DFT results

Task: estimate the MACE-MPA-0 (machine-learned potential) result for a neutral ruthenium-site vacancy (VRu) in RuCo2Ni (No. 123) (32-atom supercell, elemental reference states).
Answer: defect formation energy 1.2 eV

Q: What does r²SCAN give for NaTmS2 (No. 166) (remark: doubtful: so small a gap may close between the k-points)?
A: The computed E_gap is 0.1 eV.